{"compound": "Y diffusion along the Σ11 (113)[1-10] symmetric tilt grain boundary in fcc Ir", "method": "PBEsol", "remark": "the same calculation in r2SCAN missed its lab check", "energy of the segregated solute minus that at its most stable site in bulk Ir [eV]": -1.03}